crystal; symmetry; case; theory; remark; ΔEB(Sc 2p) relative to Sc_Hf (q = -1) [eV]
monoclinic hafnia; No. 14; pair made of substitutional scandium on the hafnium site and substitutional zirconium on the hafnium site, charge -1, atom: Sc with 7 O at 2.06 to 2.32 Å, part of the defect; HSE06 ΔSCF on r2SCAN geometries; such values missed their lab check, which had only other elements; 0.02